Calculated properties

## TaSnSe4 (P-3m1), Zr substituting for Ta, 1 in 4
PBE+D3(BJ) results
unit cell dimension a: 3.675 angstrom
length of lattice vector c: 12.12 angstrom
avg. dopant–NN distance (6 neighbors): 2.700 angstrom
lattice volume change on a per-atom basis: 1.416 %

## 4H-silicon carbide (No. 186)
PBEsol results
unit cell dimension a: 3.083 angstrom
length of lattice vector c: 10.09 angstrom
density: 3.204 g/cc
average distance from each atom to its closest neighbor: 1.888 angstrom
minimum interatomic distance excluding H atoms: 1.887 angstrom
experiment: a = 3.073, c = 10.053 Å (4H, 300 K, X-ray diffraction), density 3.21 g/cm³ (4-layer polytype, ceramic, sintered, mixed 4H/6H, powder with 0.6 wt% O)

## rammelsbergite (NiAs2) (Pnnm), Pd substituting for Ni, 1 in 8
r²SCAN results
remark: doubtful: the k-mesh, or the interpolation on it, may be too coarse
unit cell dimension a: 4.744 angstrom
length of lattice vector c: 3.607 angstrom

## WMoCuAl5 (No. 123)
PBE results
unit cell dimension a: 3.779 angstrom
length of lattice vector c: 8.291 angstrom

## Rb4HCl3 (No. 123)
PBEsol results
unit cell dimension a: 4.573 angstrom
length of lattice vector c: 12.84 angstrom

## Al2AsSb (No. 115)
PBEsol results
unit cell dimension a: 4.182 angstrom
length of lattice vector c: 5.922 angstrom

## Mo5B2Si (Fmmm), Zn substituting for Si, 1 in 4
PBEsol results
unit cell dimension a: 8.499 angstrom
lattice constant b: 8.502 angstrom
length of lattice vector c: 11.03 angstrom
avg. dopant–NN distance (10 neighbors): 2.613 angstrom
lattice volume change on a per-atom basis: 0.297 %

## WSeTe (No. 187), (0001) biaxial strain, ε_∥ = -0.5%
rev-vdW-DF2 results
unit cell dimension a: 3.398 angstrom
length of lattice vector c: 13.65 angstrom